Calculated properties

Within DFT-PBEsol, ZnCdCa$_2$Se$_2$S$_2$ (C2, #5) is found to have a total (electronic + ionic) dielectric constant of 8.8.
TaTlSr$_2$O$_6$ (Fm$\bar{3}$m, #225) was studied in DFT (r2SCAN), where its average high-frequency dielectric constant equals 4.472, its isotropically averaged refractive index n(λ → ∞) equals 2.115 and its birefringence Δn (n$_e$ − n$_o$) equals 0.000.
TiNb$_2$Zr$_3$N$_6$ (P3m1, #156) was studied in DFT-PBEsol, where its volume per atom equals 10.9 Å3/atom.
Within MACE-MPA-0 (machine-learned potential), Li2TlAsS4 (I-42m) is found to have a ΔE$_f$ of -0.64 eV atom⁻¹.
Within DFT-PBEsol, Li$_4$Br$_2$IClF$_4$ (Amm2, #38) is found to have a lowest optical phonon frequency at Γ (imaginary shown as negative) of -209.6 1/cm.
Within hybrid DFT (HSE06), Ba$_2$SH$_2$ (P$\bar{3}$m1, #164) (at 8 GPa) is found to have a calculated band-gap energy of 3.04 eV.
CsBiSTe (R3m) was studied in SevenNet-l3i5 (machine-learned potential) (remark: without LO-TO splitting), where its highest Γ-point phonon frequency equals 189 1/cm.
ordered W$_{0.8}$Mo$_{0.2}$ (Fmmm, #69) was studied in mBEEF, where its electronic density of states near the Fermi level (within about 0.2 eV) equals 0.490 states/eV per atom.